{"formula": "initially bare TiN(100), after adding 8.4 Cl per nm²", "case": "one impact of a neutral 25 eV Ar atom, incident along the normal, on a line that passes 1.36 Å from Cl 2.2 Å above the top and 1.01 Å from N 0.3 Å below the top, slab at 0 K", "xc": "r2SCAN molecular dynamics", "remark": "one trajectory, not a mean", "max. recoil KE of any Cl slab atom [eV]": 5.50}